Calculated properties

According to DFT (HSE06), spinel MnFe2O4 (Fd-3m) (start: HSE06) has a HSE06 band gap before the G0W0 quasiparticle correction of 1.62 eV.
According to DFT (HSE06), Na2MnSe2 (No. 72) (start: HSE06) has a HSE06 band gap before the G0W0 quasiparticle correction of 2.98 eV.